formula	space group	system	functional	remark	result
BiZrY(100) slab	No. 139	6.4 Å thin film	DFT (PBEsol)	-	work function 3.51 eV
AlCuSrN	No. 129	-	r2SCAN meta-GGA	-	density of states within about 0.4 eV of the Fermi level 0.255 states/eV per atom
Bi2SnBa2	No. 12	-	PET-OMat-S+D3(BJ) (machine-learned potential)	-	elastic Debye temperature 115.8 K
TlGeSbBr6(11-20) slab	No. 149	7.1 Å thin film	HSE06 hybrid DFT	doubtful: the cells may differ in a second way, such as a distortion that only some of them made, so their differences needn't come from the stated change	calculated band gap 3.29 eV
PdRa2O3(001) slab	No. 71	13.5 Å thin film	PET-MAD-S 1.6 (machine-learned potential)	-	surface energy 0.40 J/m²
Fe2Si(11-20) slab	No. 164	5.8 Å thin film	DFT (PBEsol)	-	work function 4.95 eV
Ba8S7O	No. 164	-	HSE06 hybrid DFT	-	energy of formation -2.22 eV per atom
BiIrSr2O6	No. 2	-	HSE06 hybrid DFT	not the ground state	net moment 0.20 μB per atom
Ru2NiCuLa2Ge4	No. 21	-	HSE06 hybrid DFT	-	density of states within about 0.4 eV of the Fermi level 0.455 states/eV per atom; shear modulus (Hill average) 55.40 GPa; Young's modulus (Hill average) 143.4 GPa; highest zone-centre vibration of the computed cell 261.0 cm⁻¹; Poisson's ratio (Hill average) 0.294; longitudinal speed of sound in a polycrystal 4.824 km/s
Ba2SnGe	Amm2	(010) surface, 5.2 Å film	DFT (PBEsol)	-	work function 1.98 eV
AgYS2(110) slab	No. 12	11.5 Å thin film	r2SCAN meta-GGA	-	ionization potential 5.65 eV
Sc2SiTe(10-10) slab	No. 166	6.8 Å thin film	r2SCAN meta-GGA	-	density of states within about 0.2 eV of the Fermi level 0.767 states/eV per atom
Ni2HfSi2	No. 139	Ag-on-Hf substitution (Ag_{Hf}), substitution level 1/5	DFT (PBEsol)	-	substitution energy 3.63 eV
Co2Pt2SiGe	No. 99	Ni-on-Co substitution (Ni_{Co}), 6.25% Ni doping	DFT (PBEsol)	-	density of states within about 0.4 eV of the Fermi level 0.878 states/eV per atom; spin polarisation near the Fermi level -10.36 %; net spin moment of the cell 1.978 μB; largest spin moment on one atom 0.192 μB
In3AuPd5	No. 193	Cu-on-Pd substitution (Cu_{Pd}) (14-fold site), substitution level 1/20	DFT (PBEsol)	-	density of states within about 0.4 eV of the Fermi level 0.359 states/eV per atom
Ga4In2Te3SSe2	No. 8	-	PET-OMat-S+D3(BJ) (machine-learned potential)	-	shear modulus (Hill average) 12.78 GPa; Young's modulus (Hill average) 32.33 GPa; highest zone-centre vibration of the computed cell 292.8 cm⁻¹; energy of mixing from InGa2Te2Se and InGa2S2Se in the Cm structure 13.96 meV/atom; Poisson's ratio (Hill average) 0.265